DFT results

Ta-doped InGaZnO4 (R3m, 4% of In sites, 4.9×10²⁰ cm⁻³), Ga/Zn layer-ordered crystal, periodic neutral dopants, pristine r2SCAN cell, no SOC by TASK on r2SCAN geometries (remark: not checked against measurements) → Bloch spectral weight of the unfolded band at the Fermi level EF 70 %, Ta contribution to the band at the Fermi level 19 %, projection of the pristine host band onto the atom the dopant replaces, at the Fermi surface 1.1 %
hexagonal 2H-MoTe2 (P63/mmc) with Te sites 1% occupied by Sb (2.6×10²⁰ dopants/cm³), bulk layered host at its undoped r2SCAN+rVV10 lattice constants, regularly spaced neutral dopants, without spin-orbit effects by r2SCAN on r2SCAN+rVV10 geometries (remark: not checked against measurements) → Bloch spectral weight of the unfolded band at the Fermi level EF 65 %, Sb contribution to the band at the Fermi level 6.7 %, projection of the pristine host band onto the atom the dopant replaces, at the Fermi surface 0.3 %
Ti-doped InGaZnO4 (R3m, 4% of In sites, 4.9×10²⁰ cm⁻³), Ga/Zn layer-ordered crystal, periodic neutral dopants, pristine r2SCAN cell, no SOC by LAK on r2SCAN geometries (remark: not checked against measurements) → Bloch spectral weight of the unfolded band at the Fermi level EF 64 %, Ti contribution to the band at the Fermi level 26 %, projection of the pristine host band onto the atom the dopant replaces, at the Fermi surface 1.1 %
As-substituted ZnO (P63mc, Zn-site dopant fraction 6.25%, dopant concentration 2.6×10²¹ cm⁻³), q = 0 dopants in a periodic supercell, undoped-host r2SCAN lattice parameters, site symmetry Cs, scalar-relativistic by TASK on r2SCAN geometries (remark: not checked against measurements) → Bloch spectral weight of the unfolded band at the Fermi level EF 55 %, As contribution to the band at the Fermi level 10 %, projection of the pristine host band onto the atom the dopant replaces, at the Fermi surface 2.7 %